Computed values

With rev-vdW-DF2 on r2SCAN+rVV10 geometries, we obtain for the reaction Si-C + HBr → Si-Br + H-C of one molecule with one Si-C bond in bridged organosilica glass (SiCOH) with 25% CH₂ and 75% O bridges (simulated as Si₃₂C₁₆O₄₈H₃₂) (single typical site: bond length 1.85 Å, Si under attack with 2 O and 2 C neighbors, departing C with 2 H and 2 Si neighbors and angles to the bond of 110°, 110° and 111°) (remark: barely checked against measurements; the glass is a bond-switching model; probably about 0.2 eV too low, to judge by coupled cluster on molecules) a TS energy (relative to the isolated molecule and bare glass) of 1.43 eV and an activation energy E_a from the lowest-energy pre-reaction state at the bond of 1.96 eV.